Simulation summary

Li solute at the Σ9(114)[1-10] STGB in bcc Mo, solute on the Mo site 2.1 Å away from the interface plane, boundary area of 0.84 nm² per solute atom / DFT (r2SCAN) (remark: this method missed its lab check) / solute segregation energy, referenced to a substitutional site in bulk Mo (negative values favour segregation): -0.20 eV
Ge at the coincidence interface of Mo(110) with Ru(0001), substituting on the most open Mo site, one solute atom per 1.05 nm², matched at 15:16 surface cells, rotated by 24.7°, Ru strained by 3% and 0.9% / DFT (r2SCAN) (remark: not checked against measurements; an idealized interface, with no sites tried inside the Ru) / solute segregation energy, referenced to a substitutional site in bulk Mo (negative values favour segregation): -0.54 eV
gallium segregated at the Mo(110)∥TiN(001) coincidence interface, lowest-energy interstitial position, area per solute 0.84 nm², commensurate at 12:10 surface cells, twist angle of 26.2°, in-plane strains of -1.9% and -4.1% in TiN / DFT (r2SCAN) (remark: not checked against measurements; an idealized interface, with no sites tried inside the TiN) / solute segregation energy, referenced to a substitutional site in bulk Mo (negative values favour segregation): -0.60 eV
Zn segregant at the Ta-terminated Mo(110)/WC-type TaN(0001) coincidence interface, area per solute 1.05 nm², supercell with 15:14 surface cells, rotation angle 0.4°, in-plane strains in TaN of 1.4% and -0.7% / RPBE (remark: not checked against measurements; an idealized interface, with no sites tried inside the TaN) / minimum segregation energy over all sites, relative to a substitutional site in bulk Mo (negative if bound): -0.25 eV
Ni-segregated Mo(110)/3C-SiC(111) coincidence interface, Si-terminated, area per solute 0.84 nm², supercell with 6:5 surface cells, rotation angle 19.5°, in-plane strains in SiC of 2.3% and 0.2% / DFT (r2SCAN) (remark: not checked against measurements; an idealized interface, with no sites tried inside the SiC) / minimum segregation energy over all sites, relative to a substitutional site in bulk Mo (negative if bound): -0.79 eV